r2SCAN on r2SCAN+rVV10 geometries run on hydroxylated α-quartz SiO₂(0001) (9.7 geminal OH/nm²), surface Si atom (bonded to 4 O, and to C of the adsorbate; 0.9 Å below the adsorbate-free surface's top heavy atom) beside intact adsorbed CH2, θ = 0.70 nm⁻² (remark: at best metastable, as a reacted form is lower) finished: Bader effective charge of silicon in the ground state = 3.17 e, final-state Bader charge of Si, including the core-hole charge = 3.16 e
r2SCAN on r2SCAN+rVV10 geometries run on adsorbate-free CoSi₂(111) cut to expose an intact Si-Co-Si sandwich layer, surface Si atom (bonded to 3 Co and 2 Si, and to N of the adsorbate; 0.1 Å above the adsorbate-free surface's top heavy atom; one of 3 alike) beside intact adsorbed HfCp(NMe2)3, θ = 0.91 nm⁻² (remark: partly dissociated, with a bond stretched by over 18%) finished: Bader effective charge of silicon in the ground state = 0.91 e, final-state Bader charge of Si, including the core-hole charge = 0.04 e
r2SCAN on r2SCAN+rVV10 geometries run on pristine tungsten (110) substrate, Si atom (bonded to 4 W of the surface) of reacted SiH2 (split into Si (on W) and 2 × H (on W)), θ = 0.88 nm⁻² (remark: other products may be lower) finished: Bader effective charge of silicon in the ground state = -0.23 e, final-state Bader charge of Si, including the core-hole charge = -0.76 e, increase in the adsorbate's Bader electron population with the core hole (an overestimate of the charge transfer) = 1.53
r2SCAN on r2SCAN+rVV10 geometries run on (100)-oriented Si₀.₅Ge₀.₅ with a bare surface (tilted dimers, p(2×2) superstructure), surface Si atom (bonded to Si and 2 Ge, and to As of the adsorbate; 0.4 Å below the adsorbate-free surface's top heavy atom) beside reacted AsH3 (split into AsH2 (on Si) and H (on Si)), θ = 0.82 nm⁻² (remark: one random arrangement of the alloy; other products may be lower) finished: Bader effective charge of silicon in the ground state = 0.41 e, final-state Bader charge of Si, including the core-hole charge = -0.68 e
r2SCAN meta-GGA run on 4H-SiC (P63mc), As on Si's site next to Ga on Si's site, 4H polytype, charge 0, on the Si site with 4 C at 1.88 to 1.89 Å and the Si site with 4 C at 1.89 to 1.90 Å finished: average partial charge from Bader analysis of 2 silicon atoms 3.4 Å away from the defect center = 2.77 e, average partial charge from Bader analysis of 2 silicon atoms 4.1 Å away from the defect center = 2.77 e, average partial charge from Bader analysis of 2 silicon atoms 4.4 Å away from the defect center = 2.79 e